Task: estimate the PBEsol result for V2PdAsS4 (P-3m1).
Answer: lowest optical phonon at the zone centre (negative if imaginary) 39.23 cm⁻¹

Q: What does PBEsol give for BeCd3Se4 (I-42m, No. 121)?
A: The lowest optical phonon at the zone centre (negative if imaginary) is 47.75 cm⁻¹.

Task: estimate the r2SCAN result for Ba4H4At3Br (I4mm, No. 107).
Answer: lowest optical phonon at the zone centre (negative if imaginary) 45.91 cm⁻¹, mean electronic relative permittivity 4.287, long-wavelength refractive index (mean over directions) 2.070 and birefringence (extraordinary less ordinary index) -0.004

Task: estimate the r2SCAN result for SrPt2Hg3 (P6/mmm, No. 191) (on the lattice of SrPt2Zn3).
Answer: lowest optical phonon at the zone centre (negative if imaginary) -53.69 cm⁻¹

Task: estimate the PBEsol result for CdCN2 (R-3m, No. 166) (-0.75% uniaxial strain along [11-20]).
Answer: lowest optical phonon at the zone centre (negative if imaginary) 187.9 cm⁻¹, mean electronic relative permittivity 4.622 and long-wavelength refractive index (mean over directions) 2.150

Task: estimate the PBEsol result for SnB2ZrS3O3 (P1, No. 1) (on the lattice of PbB2ZrS3O3).
Answer: lowest optical phonon at the zone centre (negative if imaginary) 62.52 cm⁻¹, mean electronic relative permittivity 6.410 and long-wavelength refractive index (mean over directions) 2.532

Task: estimate the MACE-MPA-0 (machine-learned potential) result for NaSbS (P21/m).
Answer: lowest optical phonon at the zone centre (negative if imaginary) 33.94 cm⁻¹

Task: estimate the HISS result for cubic BAs (F-43m, No. 216) (+3% uniaxial strain along [001]).
Answer: lowest optical phonon at the zone centre (negative if imaginary) 726.4 cm⁻¹

Task: estimate the r2SCAN result for MnPt2Ga (Fm-3m).
Answer: lowest optical phonon at the zone centre (negative if imaginary) 79.45 cm⁻¹

Task: estimate the r2SCAN result for Ag2HgSiTe4 (I-42m, No. 121).
Answer: lowest optical phonon at the zone centre (negative if imaginary) 20.46 cm⁻¹

Task: estimate the PBEsol result for PdAgN2 (R-3m).
Answer: lowest optical phonon at the zone centre (negative if imaginary) 110.3 cm⁻¹

Q: What does PET-OMAD-S (machine-learned potential) give for CaIrAl4Si2 (P4/mmm, No. 123)?
A: The lowest optical phonon at the zone centre (negative if imaginary) is 104.0 cm⁻¹.

Task: estimate the r2SCAN result for Cu2HgGeTe2SSe (Cm, No. 8) (+1.2% uniaxial strain along [001]).
Answer: lowest optical phonon at the zone centre (negative if imaginary) 25.57 cm⁻¹

Task: estimate the HSE06 result for NbMo2 (Cmcm, No. 63) (at 2 GPa).
Answer: lowest optical phonon at the zone centre (negative if imaginary) 144.5 cm⁻¹

Q: What does r2SCAN give for Cs2AuAs (Cmcm, No. 63) (at 2 GPa)?
A: The lowest optical phonon at the zone centre (negative if imaginary) is 41.20 cm⁻¹.

Q: What does r2SCAN give for RbKAuP (Ama2, No. 40)?
A: The lowest optical phonon at the zone centre (negative if imaginary) is 45.31 cm⁻¹.

Task: estimate the rVV10 result for Nb3SeTe8 (C2/m, No. 12) (+1.12% shear strain between [100] and [010]).
Answer: lowest optical phonon at the zone centre (negative if imaginary) -31.35 cm⁻¹

Q: What does r2SCAN give for Sr2ScSbO6 (I4/m, No. 87) (+1.6% biaxial strain in the (110) plane, other dimensions held)?
A: The lowest optical phonon at the zone centre (negative if imaginary) is -45.98 cm⁻¹, the mean electronic relative permittivity is 3.916 and the long-wavelength refractive index (mean over directions) is 1.979.

Task: estimate the r²SCAN+D3(BJ) result for YInO3 (Pnma) (+1.6% biaxial strain in the (010) plane).
Answer: lowest optical phonon at the zone centre (negative if imaginary) -50.13 cm⁻¹, mean electronic relative permittivity 4.252 and long-wavelength refractive index (mean over directions) 2.062

Task: estimate the HSE06+D3(BJ) result for MgZn2Cl6 (C2/m, No. 12).
Answer: lowest optical phonon at the zone centre (negative if imaginary) 62.94 cm⁻¹

Task: estimate the PBEsol result for LiAgIn2S4 (I-4, No. 82) (on the lattice of LiAgGa2S4).
Answer: lowest optical phonon at the zone centre (negative if imaginary) 11.62 cm⁻¹, mean electronic relative permittivity 6.486, long-wavelength refractive index (mean over directions) 2.547 and birefringence (extraordinary less ordinary index) -0.042

Task: estimate the HSE06+D3(BJ) result for CuF3 (C2/m, No. 12) (-1.6% biaxial strain in the (001) plane).
Answer: lowest optical phonon at the zone centre (negative if imaginary) 172.6 cm⁻¹

Q: What does PBEsol give for TiRhCuSi2 (I-4m2, No. 119)?
A: The lowest optical phonon at the zone centre (negative if imaginary) is 106.5 cm⁻¹, the resistivity from phonons at 300 K (in the basal plane) is 47.34 μΩ cm, the resistivity from phonons at 300 K (along c) is 42.08 μΩ cm, the electron-phonon coupling constant λ is 0.335 and the electrons' mean free path at 300 K is 5.791 nm.

Task: estimate the PET-MAD-S 1.6+D3(BJ) (machine-learned potential) result for GePbN2O (Cm, No. 8).
Answer: lowest optical phonon at the zone centre (negative if imaginary) 90.94 cm⁻¹

Q: What does SevenNet-l3i5 (machine-learned potential) give for 15R-SiC (R3m) (-1.6% uniaxial strain along [11-20])?
A: The lowest optical phonon at the zone centre (negative if imaginary) is 140.6 cm⁻¹.

Task: estimate the r2SCAN result for CaC2-type BaO2 (+3% shear strain between [001] and [110]).
Answer: lowest optical phonon at the zone centre (negative if imaginary) 169.2 cm⁻¹

Q: What does MACE-MPA-0 (machine-learned potential) give for Zr4InAl (P-6m2)?
A: The lowest optical phonon at the zone centre (negative if imaginary) is 71.05 cm⁻¹.

Task: estimate the HSE06 result for CdHfO3 (R-3, No. 148) (+2.4% biaxial strain in the (10-10) plane).
Answer: lowest optical phonon at the zone centre (negative if imaginary) 90.58 cm⁻¹

Task: estimate the r2SCAN result for InPOTeSe2 (P1, No. 1).
Answer: lowest optical phonon at the zone centre (negative if imaginary) 43.78 cm⁻¹, mean electronic relative permittivity 6.092 and long-wavelength refractive index (mean over directions) 2.468

Task: estimate the PBEsol result for Cs2Na2SeTe (P4mm, No. 99).
Answer: lowest optical phonon at the zone centre (negative if imaginary) 44.05 cm⁻¹, mean electronic relative permittivity 4.378, long-wavelength refractive index (mean over directions) 2.092 and birefringence (extraordinary less ordinary index) -0.021

Q: What does r2SCAN give for ordered In0.5Ga0.5N (P3m1, No. 156) (-1% uniaxial strain along [0001])?
A: The lowest optical phonon at the zone centre (negative if imaginary) is 105.7 cm⁻¹.

Task: estimate the r²SCAN+rVV10 result for MoSe2 (R-3m, No. 166).
Answer: lowest optical phonon at the zone centre (negative if imaginary) 157.7 cm⁻¹